{"formula": "trigonal NiCo4Pd", "sg": "P3m1, #156", "case": "using the PtCo4Pd cell parameters", "xc": "PBEsol", "mean nearest-neighbour distance [Å]": 2.486, "average of the 12 shortest interatomic distances from the Ni site [Å]": 2.604}
{"formula": "Sr2YBiO2Te3", "sg": "Cm", "case": "+2.4% biaxial strain in the (001) plane, other dimensions held", "xc": "HSE06", "mean nearest-neighbour distance [Å]": 2.501, "min. Y–1NN distance [Å]": 2.039, "maximum first-shell Y–neighbour separation r_max [Å]": 2.039}
{"formula": "cubic Ir2CdGa", "sg": "Fm-3m, #225", "xc": "PBEsol", "mean nearest-neighbour distance [Å]": 2.687, "cell length a [Å]": 6.205, "average of the 8 shortest interatomic distances from the Cd site [Å]": 2.687}
{"formula": "gamma′-TiCo3", "case": "uniaxial strain ε = -1.5% along [111]", "xc": "PBEsol", "mean nearest-neighbour distance [Å]": 2.480, "min. Ti–1NN distance [Å]": 2.480}